When awaruite (Ni3Fe) (under an applied pressure of 7.5 GPa) is calculated with GGA-PBEsol, the density of electronic states g(E) within roughly 0.2 eV on either side of the Fermi level is 0.748 states/eV per atom, the mean Fermi velocity ⟨vF⟩ is 2.892 10⁵ m/s, the spin polarisation near the Fermi level is -58.84 %, the max. atomic spin moment ms is 2.792 Bohr magnetons, the direction-averaged Drude plasma frequency is 5.999 eV and the (ρλ)_avg over directions is 8.258 10⁻¹⁶ Ω m². Measurements on Ni3Fe (Pm-3m) at ambient pressure find an ordered moment of 3 μB (for Fe, ordered alloy, approximate value, neutron scattering).
We ran rVV10 on ScFeBC [P4mm] and found that its density of electronic states g(E) within roughly 0.2 eV on either side of the Fermi level is 0.556 states/eV per atom, its spin polarisation near the Fermi level is -45.80 % and its max. atomic spin moment ms is 1.374 Bohr magnetons.
We ran GGA-PBE on a 2D sheet of WVS4 and found that its density of electronic states g(E) within roughly 0.2 eV on either side of the Fermi level is 0.505 states/eV per atom.
We ran GGA-PBE on Ag3Cu2In [P-6m2] (remark: doubtful) and found that its density of electronic states g(E) within roughly 0.2 eV on either side of the Fermi level is 0.251 states/eV per atom.